Computed values

At the r2SCAN+rVV10 level, the reaction Ge-H* + PH2(tBu) → Ge-PH2* + isobutane (PH2(tBu) = (tert-butyl)phosphine) on Si₀.₅Ge₀.₅(100)-(2×1) with the dangling bond of each dimer atom saturated by one H (simulation cell cross-section 1.22 nm²) (remark: one random arrangement of the alloy) shows an interatomic distance across the newly formed P–Ge bond in the relaxed product of 2.34 Å.